We ran DFT-PBEsol on PbZnSSe (#156) (remark: doubtful: the gap is so narrow that the bands may be inverted) and found that its electron effective mass is 0.30 m0.

When TmCo₃Ag₂ (#191) is calculated with DFT-PBEsol, the V/N is 15.6 A^3/atom.